Within PBEsol ΔSCF on r²SCAN+rVV10 geometries, a C atom (in C7H12HfNS; bonded to 3 H and N; one of 2 alike) of the adsorbed product of the step O-Hf(C5H5)(NMe2)2* + H2S → O-Hf(C5H5)(NMe2)(SH)* + HNMe2 (earlier: HfCp(NMe2)3 binds at O-H and loses NMe2 as HNMe2) on hydroxylated α-cristobalite SiO₂(101) (single silanols, 4.9 OH/nm²) (coverage 0.61 per nm²) (remark: not checked against measurements; the product may have lower forms) is found to have a C 1s core-level shift (CLS) from the C site with 3 H and one N as bonded neighbors in gas-phase Hf(C5H5)(NMe2)3 of 0.26 eV. Within RPBE ΔSCF on r²SCAN+rVV10 geometries, a C atom (in C2H5; bonded to 2 H and C, and to 3 Ru of the surface) of reacted GaEt3 (split into C2H5Ga (on Ru) and 2 × C2H5 (on Ru)) on bare Ru(0001) (coverage 0.99 per nm²) (remark: not checked against measurements; other products may be lower) is found to have a core-level C 1s binding-energy shift (relative to C bonded to 2 H, C and Ga in gaseous GaEt3, after adding the adsorbate-free surface's work function) of -0.07 eV.